| Formula | Symmetry | Case | Method | Remark | Result |
|---|---|---|---|---|---|
| Cu1 In1 Pt1 Ti1 | F-43m, no. 216 | keeping the TiNiCuIn lattice | PBEsol | - | N(E) within ~0.2 eV of E_F 0.378 states/eV per atom; Fermi-surface average of v_F 2.879 10⁵ m/s |
| Ba1 S4 Sc4 Se4 Sr1 | C222, no. 21 | under 4 GPa pressure | HSE06 | without LO-TO splitting | top zone-centre optical mode 406 cm^-1 |